Within MACE-MPA-0 (machine-learned potential), Mg₄CsPAs₂ [#123] is found to have a bulk modulus of 21 GPa.

Within MACE-MPA-0 (machine-learned potential), yttrium monocarbide (YC) [#63] is found to have a lowest optical phonon at the zone centre (negative if imaginary) of 98.92 cm⁻¹.

Within GGA-PBEsol, Ti3Pt3Sn2Si [P3m1] is found to have a formation energy of -0.88 eV per atom.

CuAuV₃ [#107] was studied in DFT-LDA, where its formation energy equals -0.05 eV per atom.

Within r²SCAN, Ru7Cu [Cmm2] is found to have a resistivity at 300 K of 36.4 μΩ cm.

Within r²SCAN, Sn₄AuCo [#123] is found to have a density of states within about 0.2 eV of the Fermi level of 0.437 states/eV per atom, a Drude plasma energy (mean over directions) of 4.939 eV, a Drude plasma energy (in the basal plane) of 4.883 eV, a Drude plasma energy (along c) of 5.049 eV, a resistivity times mean free path, ρλ (mean over directions) of 15.36 10⁻¹⁶ Ω m² and a resistivity times mean free path, ρλ (in the basal plane) of 16.29 10⁻¹⁶ Ω m².

ZrMg₂SO₃ [#8] was studied in optPBE-vdW, where its energy of mixing from Mg2ZrO4 and Mg2ZrS4 in the C2/m structure equals 57.26 meV/atom.

Within MACE-MPA-0 (machine-learned potential), Au₂Zr₈InMg [#139] is found to have a formation energy of -0.28 eV per atom.

InB₃P₂As₂ [#38] was studied in optB88-vdW, where its formation energy equals 0.18 eV per atom.

half-Heusler IrTiSb ([110] axis strained uniaxially by +2.4%) was studied in PET-OMAD-S+D3(BJ) (machine-learned potential), where its energy relative to the unstrained cell equals 4.242 meV/atom and its uniaxial stress, positive in tension equals 3.378 GPa.

B2 W₀.₅Mo₀.₅ was studied in PBEsol+DMFT, where its theoretical band gap equals 0.00 eV.

Within r²SCAN, ordered In₀.₂Al₀.₈P₀.₈As₀.₂ [#160] ([11̄00] axis strained uniaxially by +2%) (remark: without LO-TO splitting) is found to have a highest zone-center phonon frequency of 468 cm⁻¹.

Within GGA-PBEsol, TiSiC₂ [#26] (remark: doubtful: it relaxed to a cell whose proportions differ from the given one's by over 8%) is found to have a lowest optical phonon at the zone centre (negative if imaginary) of 126.1 cm⁻¹.

Within GGA-PBEsol, Nb₂TaC₃ [#129] is found to have a bulk modulus of 328 GPa.

Y3CuPbS7 [P63] was studied in GGA-PBEsol, where its mean electron effective mass equals 0.47 electron masses.

Within RPA@r2SCAN, PdNiPt₂Si₂ [#115] is found to have an energy of mixing from PtNiSi and PtPdSi in the P4/nmm structure of 13.93 meV/atom.

TlBr₂I [#12] was studied in r²SCAN, where its theoretical smallest direct gap equals 2.169 eV.

tungsten diboride (WB₂) [#59] was studied in GGA-PBEsol, where its density of states within about 0.2 eV of the Fermi level equals 0.153 states/eV per atom, its shear modulus (Hill average) equals 248.2 GPa, its Young's modulus (Hill average) equals 593.4 GPa, its Poisson's ratio (Hill average) equals 0.195, its longitudinal speed of sound in a polycrystal equals 7.375 km/s and its transverse speed of sound in a polycrystal equals 4.539 km/s.

Within GGA-PBEsol, SnMnTl₂Se₄ [#121] is found to have a net magnetic moment of 0.00 μB per atom.

Within HSE12s, FeSi [Pm-3m] (-2% biaxial strain in the (110) plane) is found to have a volume of 9.6 Å³ per atom.

Within optB88-vdW, RhTlRb₂F₆ [#225] (remark: without LO-TO splitting) is found to have a highest zone-center phonon frequency of 500 cm⁻¹.

Within rVV10, IBrCl₂ [#2] is found to have a theoretical smallest direct gap of 1.124 eV.

Within HSE, Cu₂CaSiS₄ [#121] is found to have a formation energy of -1.01 eV per atom.

CsNaOsO4 [I-4] (-1.5% biaxial strain in the (100) plane) was studied in DSH, where its theoretical smallest direct gap equals 5.133 eV.